DFT results

Task: estimate the r²SCAN result for diffusion of the interstitial C along the (101) twin boundary in MnP-type NiSi (remark: not checked against measurements; some host atoms leave their sites in the lowest form).
Answer: segregation energy from the same defect in bulk NiSi (negative if bound) -1.46 eV